First-principles data

DFT (r2SCAN) gives the (011) surface of Ni3B in Pnma (no spin) a specific surface energy of 2.49 J m⁻².

DFT (r2SCAN) predicts that the (01-15) surface of MnZrO3 in R3c has a specific surface energy of 1.43 J m⁻².

DFT (r2SCAN) predicts that the (001) surface of FeGa4Al in I4/mcm has a specific surface energy of 1.14 J m⁻².

DFT (r2SCAN) gives a (0001)-oriented hexagonal Zr3Ti2Si3 surface in P63/mcm, No. 193 a specific surface energy of 1.97 J m⁻².

r²SCAN+rVV10 gives a (10-14)-oriented rhombohedral Sr3MoO6 surface in R-3, No. 148 a specific surface energy of 1.00 J m⁻².

DFT (r2SCAN) predicts that a (1 0 -1)-oriented monoclinic Zr5TaC6 surface in C2/m, No. 12 has a specific surface energy of 1.65 J m⁻².

DFT (r2SCAN) gives the (3 1 2) facet of tetragonal dizirconium silicide (Zr2Si) in I4/mcm, No. 140 a specific surface energy of 2.13 J m⁻².

DFT (r2SCAN) predicts that a (0 1 1)-oriented orthorhombic Ti3Ru surface in Immm, No. 71 has a specific surface energy of 2.29 J m⁻².

DFT (r2SCAN) predicts that a (1 0 0)-oriented tetragonal CuZn2GaS4 surface in I-4, No. 82 has a specific surface energy of 1.09 J m⁻².

r²SCAN+rVV10 gives the (001) surface of Ag2CdSiTeSe3 in Cm a specific surface energy of 0.36 J m⁻².

DFT (r2SCAN) predicts that a (0001)-oriented hexagonal SrLa4Si3O13 surface in P63, No. 173 has a specific surface energy of 0.95 J m⁻².

DFT (r2SCAN) predicts that a (10-11)-oriented trigonal Ca7GaRu16O48 surface in P-31m, No. 162 has a specific surface energy of 0.90 J m⁻².

DFT (r2SCAN) gives a (01-12)-oriented trigonal Mn4Fe2Ga3 surface in P-3m1, No. 164 a specific surface energy of 1.49 J m⁻².

r²SCAN+rVV10 predicts that a (10-12)-oriented hexagonal ScAuGe surface in P63mc, No. 186 has a specific surface energy of 1.48 J m⁻².

rev-vdW-DF2 gives the (1 0 0) facet of monoclinic tantalum triselenide (TaSe3) in P21/m, No. 11 a specific surface energy of 0.34 J m⁻².

DFT (r2SCAN) gives a (1 0 3)-oriented tetragonal Zn8Ge3Si4CP16 surface in I-4, No. 82 (remark: may be polar) a specific surface energy of 1.01 J m⁻².

DFT (PBEsol) predicts that a (10-12)-oriented hexagonal NaPt3B surface in P6/mmm, No. 191 has a specific surface energy of 1.66 J m⁻².

DFT (r2SCAN) predicts that a (12-32)-oriented rhombohedral BaSr7Al12O24Se2 surface in R3m, No. 160 has a specific surface energy of 1.31 J m⁻².

DFT (r2SCAN) predicts that the (0001) surface of ScMn6Ga2Ge4 in P-6m2 has a specific surface energy of 1.29 J m⁻².

DFT (r2SCAN) predicts that a (2 1 1)-oriented Cu3Au-type Pt3Cd surface has a specific surface energy of 1.59 J m⁻².

DFT (r2SCAN) predicts that a (1 1 -2)-oriented monoclinic Ti5Nb2Mo5 surface in C2/m, No. 12 has a specific surface energy of 2.57 J m⁻².

DFT (r2SCAN) gives a (1 0 4)-oriented tetragonal PrRh2Si2 surface in I4/mmm, No. 139 a specific surface energy of 1.60 J m⁻².

DFT (r2SCAN) gives the (100) surface of Y5Ge2Sb2 in Cmce a specific surface energy of 0.73 J m⁻².

DFT (r2SCAN) gives a (1 0 1)-oriented tetragonal Mg3Ag7In2 surface in I4/mmm, No. 139 a specific surface energy of 0.94 J m⁻².